| compound | case | functional | remark | net spin within the atom's Voronoi cell [electrons] |
|---|---|---|---|---|
| diamond cubic Si | zinc–carbon complex (Zn_Si–C_i), charge -1, spin 1/2, about C2v symmetry, nucleus: Si with 4 Si at 2.34 to 2.36 Å, 5.2 Å from the atom with the most spin, mean of 4 alike | r2SCAN on HSE06 geometries | a lower, rearranged state exists | 0.014 |